First-principles data

crystal, symmetry, functional, calculated band gap [eV], experiment
CuGaSSe, P3m1, GGA-PBE, 0.00, CuGaSSe (I-42d): optical gap 1.92 eV (absorption)